Simulation summary

HSE06 predicts that a configurationally random alloy of La3Ta0.2Sb0.8O7 (Cmcm, orthorhombic) has a calculated band gap of 4.82 eV.
HSE06 predicts that the (01-12) surface of Ba3(BO3)2 (R-3c) (ending in O over Ba, from the bulk band edges) has an ionization energy of 5.57 eV.
r2SCAN predicts that a (10-11) slab of AlB2-type hafnium diboride (P6/mmm, hexagonal) (B termination above Hf) has an outer atoms move out from slab middle (B) of -0.11 Å.
HSE06 gives the F(O) defect in norsethite barium magnesium carbonate (R-3c, rhombohedral) (remark: further charges may be stable) a transition level above valence band (+1/-1) of 3.48 eV and a transition level below conduction band (+1/-1) of 2.79 eV.
HSE06 predicts that the Cu(i) defect in beta-gallium oxide (C2/m, monoclinic) has a zero phonon line (electron capture at charge +2) of 2.88 eV, a relaxation energy (electron capture at charge +2) of 1.24 eV, a mean phonon energy (electron capture at charge +2) of 60 meV, a lower bound on the Huang Rhys factor (electron capture at charge +2) of 20.7, a classical barrier to nonradiative capture (electron capture at charge +2) of 0.54 eV and an emission peak if radiative (electron capture at charge +2) of 1.64 eV.
r2SCAN+rVV10 predicts that the (001) surface of Al2BiSb (I-42d) (ending in half a plane of Al over BiSb) has a surface energy of 0.84 J/m².
r2SCAN with HSE06 band edges gives the V(Cu) defect in CuS2Y (Pnma, orthorhombic) (growth conditions giving the lowest defect formation energy) a formation energy with Fermi level in mid gap of -0.12 eV.
r2SCAN predicts that a (001) slab of RhZnZr (Cmcm, orthorhombic) (ZrRh termination above Zn) has a work function of 3.74 eV.
HSE06 predicts that a nearest-neighbor Sn(In)–Mo(In) pair in bixbyite indium oxide (remark: shallow levels aren't counted) has a highest stable charge of 4 e and a lowest stable charge of 2 e.
r2SCAN predicts that interstitial N diffusion in garnet YAG (Ia-3d, cubic) (charge state +3) has a migration barrier (in all three dimensions) of 1.04 eV.
r2SCAN+rVV10 gives Sr6RhAu (C2/m) a layer spacing in the crystal of 6.43 Å and a shortest contact between layers of 4.36 Å.
r2SCAN predicts that a (110) slab of β-molybdenum trioxide (2 O termination above Mo2O3) has a surface energy of 0.28 J/m².
HSE06 gives C on O's site in Sr3P6O6N8 (P-3) a transition level above valence band (+4/+3) of 0.11 eV, a transition level below conduction band (+4/+3) of 5.90 eV, a transition level above valence band (+3/+2) of 0.53 eV, a transition level below conduction band (+3/+2) of 5.48 eV, a transition level above valence band (+2/+1) of 0.98 eV and a transition level below conduction band (+2/+1) of 5.03 eV.
r2SCAN with HSE06 band edges gives the V(O) defect in cubic O8Ti3Zn2 (atomic position 24e: 0.11, 0.14, 0.39) (remark: further charges may be stable) a transition level above valence band (+2/0) of 3.46 eV and a transition level below conduction band (+2/0) of 0.95 eV.
r2SCAN with HSE06 band edges gives the Zr(Bi) defect in high-temperature monoclinic bismuth phosphate a transition level above valence band (+1/0) of 3.49 eV and a transition level below conduction band (+1/0) of 1.80 eV.
r2SCAN+rVV10 with HSE06 band edges gives the Sb(Sn) defect in alpha-tin selenide (Pnma, orthorhombic) (remark: further charges may be stable) a transition level above valence band (+1/0) of 1.04 eV and a transition level below conduction band (+1/0) of 0.00 eV.